Simulation summary

We ran CAM-B3LYP on LiIn3P2Te2 (P-4m2) and found that its calculated min. direct gap is 4.165 eV.
When C6H14N2 (P21/c) is calculated with HSE06+D3, the calculated min. direct gap is 5.849 eV and the mh* (harmonic average over directions) is 2.143 m_e.